DFT results

Crystal  Space group  Method  Modulus of rigidity (G) [GPa]  Tensile modulus [GPa]  ν  Volumetric mass density [g/cm³]  Inverse volume compressibility [GPa]  Universal elastic anisotropy (AU)
BaCa2WN4  No. 31  DFT (r2SCAN)  26.1  70.8  0.36  5.15  77.2  1.4
Pd4PtSn  No. 65  DFT (r2SCAN)  48.9  135  0.38  13  183  1.3
VIr2Zn  No. 123  DFT (r2SCAN)  107  280  0.31  15.2  246  1.1
Ag2Co2F7  No. 141  r2SCAN+U  30.7  83.0  0.35  5.45  93.4  0.17
BaRhN  No. 131  DFT (r2SCAN)  42.1  111  0.31  6.83  94.4  2.3
Na2Ni(C5O5)2·6H2O  No. 2  r2SCAN+U+rVV10  10.2  27.2  0.33  2.03  21.0  4.7
HgZnSe2  No. 115  r2SCAN+rVV10  18.7  50.9  0.36  6.90  60.0  0.88
CaCu3O4  No. 223  DFT (r2SCAN)  70.8  186  0.32  5.74  168  0.95
Bi3(Se2O5)(SeO3)3F  No. 4  DFT (r2SCAN)  19.9  49.1  0.23  5.59  30.1  0.27
C14H18O6  No. 2  r2SCAN+rVV10  8.8  23.0  0.31  1.50  14.3  6.8
Ti2VPt  No. 131  DFT (r2SCAN)  85.7  219  0.28  9.40  163  0.13
Rh6In2N  No. 225  DFT (r2SCAN)  87.0  231  0.33  11.2  222  0.42
Y2NiPt  No. 38  DFT (r2SCAN)  26.0  71.4  0.37  8.44  93.8  1.6
PdGe2Te4  R-3m  r2SCAN+rVV10  22.6  56.3  0.24  6.81  33.7  1.2
CaPt3B  No. 99  DFT (r2SCAN)  42.1  117  0.39  13.4  171  2.0
Y2ZnInAl  No. 11  DFT (r2SCAN)  35.1  89.6  0.27  5.43  66.1  0.86